Computed values

Compound  Symmetry  System  Functional  Calculated bandgap energy [eV]  lab value
Gd$_2$Te$_3$ (gadolinium(III) telluride)  Pnma  (001) face, 11.6 Å thick film  HISS  0.81  -
Sn$_2$GeSi  I$\bar{4}$2d  (110) face, hydrogen-terminated film, 8.6 Å thick  HSE06  1.55  -
YGaN$_2$  P3m1  (11$\bar{2}$0) face, 7.0 Å thick film  HSEsol  2.40  -
NbCoSi  P4/nmm  (001) face, 6.2 Å thick film  HSE06  0.00  -
MgZn3La4Sn4  C2/m  -  r²SCAN+SOC  0.00  -
CoV$_2$Se$_4$  C2/m  -  PBEsol  0.00  -
HfZr$_3$S$_8$  P2/m  sheet, 1-layer  PBEsol  1.11  -
Ag2TlAsS4  I222  -  HISS  2.10  -
MgCd2Hg2S5  I-4m2  (100) surface, 8.3 Å film  r2SCAN  1.70  -
PbSnSTe  Cm  -  HISS  0.77  -
KIBr$_2$  R$\bar{3}$m  (10$\bar{1}$0) face, 9.1 Å thick film  HISS  3.31  -
Al$_2$Te$_3$ (aluminum telluride)  R$\bar{3}$  -  optB88-vdW  0.00  Al2Te3 (phase not stated): band gap 2.4 eV